{"formula": "Zr2AuC", "sg": "P6_3/mmc, hexagonal", "case": "substitutional silicon impurity at the carbon site, 1 in 8", "xc": "GGA-PBEsol", "density of states within about 0.4 eV of the Fermi level [states/eV per atom]": 0.669}